First-principles data

Crystal, Space group, System, Theory, d_min(Ge–Ge) at peak stress (neighbor pairs of the unstrained lattice) [Å], Longest Ge–Ge bond length at peak stress (bonds as defined in the unstrained crystal) [Å]
Ge, Fd-3m, "in shear on (001) along [110], other stresses relaxed", r2SCAN, 2.39, 2.65